{"formula": "Ag3Hg2In3Te8", "sg": "P-4", "xc": "HSE06", "calculated band gap [eV]": 0.67}